DFT results

r²SCAN predicts that Mn substituting for Ti (3-fold site) in Ti3GaN2 (space group P63/mmc) (1 in 24) has a lattice parameter along the a axis of 2.998 Å, a c of 18.10 Å, a ⟨dNN⟩ (dopant site, 3-fold coordination) of 2.121 Å and a relative change in volume per atom of -0.087 %.
r²SCAN predicts that Pb substituting for Na (site 2 of 2) in Na2TaBiO6 (space group R3) (1 in 8) has a lattice parameter along the a axis of 5.639 Å, a ⟨dNN⟩ (dopant site, 3-fold coordination) of 2.469 Å and a relative change in volume per atom of 3.322 %.